Calculated properties

At the r²SCAN+rVV10 level, the band of the antisymmetric C-H stretch of CH2 bonded to two C (mixed with the antisymmetric C-H stretch of CH2 bonded to C and Si; one mode per cell) at the reacting site after the step O-H* + Si(nPr)(OMe)3 → O-Si(nPr)(OMe)2* + MeOH on a-SiO2 surface at a coverage of 4.1 OH/nm² (1.5 nm² cell) (remark: one small patch, and a learned potential made the glass; the product may have lower forms) shows an avg. bond length (stretching bonds) of 1.096 Å, a longitudinal Cartesian force constant between the bonded atoms of 28.9 eV/Å² and a contribution of the assigned motion to the band of 59 %.
At the r²SCAN+rVV10 level, the band of the antisymmetric Si-H stretch of SiH2 bonded to Cl and Si (one mode per cell) at the reacting site after the step SiH2Cl2(g) → SiH2Cl* + Cl* (at the two atoms of one dimer (bare Si and bare Si)) on otherwise H-terminated Si(001)-2×1 (2.4 nm² cell) (remark: the product may have lower forms) shows an avg. bond length (stretching bonds) of 1.483 Å and a longitudinal Cartesian force constant between the bonded atoms of 16.8 eV/Å².